Simulation summary

According to DFT (PBEsol), Cr$_{5}$Ta$_{3}$ (space group Cmmm) has a volumetric mass density of 12.26 g/cm^3, an average nearest-neighbor distance of 2.582 Å, a lattice parameter along the a axis of 6.026 Å, a lattice parameter b of 8.528 Å, a cell length c of 4.233 Å and a mean bond length between the Ta site and its 8 nearest neighbours of 2.608 Å.